Computed values

[r2SCAN+rVV10] clean AlAs(110), reaction AsH3(g) → AsH2* + H* (dissociative adsorption; AsH2 goes to the Al atom and H to the As atom) at two bonded surface atoms (bare Al and bare As), 1.36 nm² cell: bond distance of the new As-Al bond in the product state = 2.44 Å, bond distance of the new H-As bond in the product state = 1.56 Å